BaO in P63/mmc, (10-10) surface, 3.9 Å film
functional: HSE06
surface energy σ: 0.38 J/m2

tetragonal PtIr₅ in P4/mmm, (101) slab, film thickness 10.6 Å
functional: PET-MAD-S 1.6 (machine-learned potential)
surface energy σ: 2.58 J/m2